Calculated properties

Within r2SCAN0, Si3GeC4 (space group Amm2) (pressurized to 12 GPa) is found to have a theoretical band-gap energy of 3.7 eV. Within hybrid DFT (HSE06), Ti3VO8 (space group Immm) (-0.75% equibiaxial strain in (100)) is found to have a theoretical band-gap energy of 2.4 eV. Sr3MoO6 (space group C2/m) was studied in mBEEF, where its theoretical direct gap Eg,dir equals 2.915 eV. BaSi2 (space group P4332) was studied in SevenNet-0 (machine-learned potential), where its min. optical phonon freq. at Γ (imag. as negative) equals 31.35 1/cm. Ca4FeNi2C5 (space group C2/m) ((001) biaxial strain, ε∥ = +3%, ε⊥ = 0) was studied in MACE-MPA-0 (machine-learned potential) (remark: not the ground state), where its E_strain equals 13.34 meV atom⁻¹ and its direction-averaged in-plane stress σip (positive for tension) equals 4.148 GPa. Ta7Mo (space group Pmmm) was studied in DFT (r2SCAN), where its V/N equals 18 Å^3/atom. BaCaP (space group P4/nmm) was studied in PET-MAD-S 1.6 (machine-learned potential) (remark: without LO-TO splitting), where its highest Γ-point phonon frequency equals 248 1/cm. Ca3Mg6Sb2PAs3 (space group P31m) was studied in DFT (r2SCAN), where its E_f equals -1.0 eV atom⁻¹. Within optB88-vdW, VMo3B4 (space group P-1) is found to have a D(E) averaged from about 0.4 eV below to about 0.4 eV above EF of 0.525 states/eV per atom. Within PET-MAD-S 1.6+D3(BJ) (machine-learned potential), Ba4SbTe2Cl (space group I4/mmm) is found to have an E_f of -2.1 eV atom⁻¹. Rb2Ag3CrO4 (space group Ibam) was studied in PBE+U, where its maximum spin magnetic moment on a single atom equals 2.030 Bohr magnetons. BaTiSe3 (space group P3m1) was studied in SevenNet-l3i5 (machine-learned potential), where its E_f equals -1.2 eV atom⁻¹.